DFT-PBEsol run on Cl-capped (001) face of silicon with 2×1 periodicity, band of the antisymmetric Si-Cl stretch of Cl bonded to Si (2 modes per cell) at the reacting site after the step SiCl2(g) + Cl* → SiCl3* (at a surface Ge atom next to Si), cell covering 2.4 square nanometres (remark: not checked against measurements; the product may have lower forms; rough, from few k-points) finished: infrared intensity per cell, sum of the two in-plane polarizations = 240 km/mol
r²SCAN+rVV10 run on α-cristobalite SiO2(101) at a coverage of 4.9 NH2 nm⁻², band of the antisymmetric deformation of CH3 bonded to C (mixed with the scissor of CH2 bonded to C and N; antisymmetric deformation of CH3 bonded to N; 7 modes per cell) at the reacting site after the step N-H* + Hf(NEtMe)4 → N-Hf(NEtMe)3* + HNEtMe, cell covering 1.6 square nanometres (remark: not checked against measurements; one of several forms of this termination; the product may have lower forms) finished: infrared intensity per cell for polarization perpendicular to the surface = 6.6 km/mol